| Crystal | Space group | Method | Calculated bandgap energy [eV] |
|---|---|---|---|
| C10H11MnO3 | P21/m, #11 | HSE | 5.00 |
| Cs2EuP2O7 | C2/c | HSE | 2.90 |